Computed values

Q: What does DFT-r2SCAN give for the (100) surface of Np2Co2In (space group P4/mbm) (ending in half a plane of In over Co)?
A: The E_surf is 1.40 J/m^2.

Q: What does r2SCAN+rVV10 give for CsI₄ (001) (space group P2₁/c) (CsI termination above I)?
A: The E_surf is 0.16 J/m^2.

Q: What does DFT-r2SCAN give for cubic Laves phase Ir₂La (111) (a half-occupied layer of Ir termination above La)?
A: The E_surf is 1.75 J/m^2.

Task: estimate the DFT-r2SCAN result for CGaZr₂ (101̄4) (space group R3̄m) (Zr termination above GaC).
Answer: E_surf 1.59 J/m^2

Task: estimate the r2SCAN+U result for the (001) surface of NiV2O6·4H2O (space group C2/c) (ending in H over O (out of VO2H2), O, VOH2 (out of VO2H2) and 2 O).
Answer: E_surf 0.39 J/m^2

Task: estimate the r2SCAN+rVV10 result for Br₅KPb₂ (101) (space group I4/mcm) (a half-occupied layer of Br termination above Br and Pb).
Answer: E_surf 0.26 J/m^2

Task: estimate the DFT-r2SCAN result for the (001) surface of TiMoN2 (space group Pmmn) (ending in Mo over 2 N).
Answer: E_surf 2.20 J/m^2

Task: estimate the r2SCAN+U result for the (001) face of manganese(IV) selenite (Mn(SeO₃)₂) (space group P2₁/c) (a half-occupied layer of Mn termination above O).
Answer: E_surf 0.76 J/m^2

Q: What does DFT-r2SCAN give for the (20-1) surface of Mn2Fe (space group C2/c) (ending in Mn over Fe, Mn and Mn)?
A: The E_surf is 2.14 J/m^2.

Q: What does DFT-r2SCAN give for GaRhRuTi (110) (space group F4̄3m) (GaRhRuTi termination above GaRhRuTi)?
A: The E_surf is 2.43 J/m^2.

Task: estimate the DFT-r2SCAN result for Al₂Pd₃Sr (101̄1) (space group P6/mmm) (a half-occupied layer of Pd termination above Al).
Answer: E_surf 1.41 J/m^2

Q: What does r2SCAN+rVV10 give for the (0001) surface of Bi3Te2S (space group P-3m1) (ending in S over Bi)?
A: The E_surf is 0.15 J/m^2.